Simulation summary

Compound  Space group  System  Method  Theoretical band gap [eV]
PtNbSi  Pnma, No. 62  (001)-oriented surface, slab thickness = 14.7 Å  HSE  0.00
Ca2Pb3As3O12Cl  P63/m  -  HISS  5.30
SnMgP2O8  C2/m, No. 12  -  r²SCAN  3.76
Sc5GeSe2S3  C2/m, No. 12  -  HSE  0.00
Ga2Al6As6BiSb  Cm  -  GGA-PBEsol  0.00
NiPd2  I4/mmm, No. 139  (100)-oriented surface, slab thickness = 6.8 Å  HSEsol  0.00
BeK2Rb2As2  -  film with its surfaces parallel to the (11-20) planes, ~8 Å thick, indexed on the ordered crystal's axes, outermost Be replaced by Zn  HSE  0.77
ordered Cs1.5K0.5S  P-4m2, No. 115  -  DD-r2SCANH  3.79
HgMg2S3  Fdd2, No. 43  -  SCAN+rVV10  2.09
Cd2RaSb2  P-3m1, No. 164  (11-20)-oriented surface, slab thickness = 12.0 Å  HSE  0.88
Ru2TaGe  -  film with its surfaces parallel to the (100) planes, film thickness ~8 Å, plane indexed on the ordered lattice  HSE12  0.00
GaIn4BAs6  Pm, No. 6  -  HSE  0.32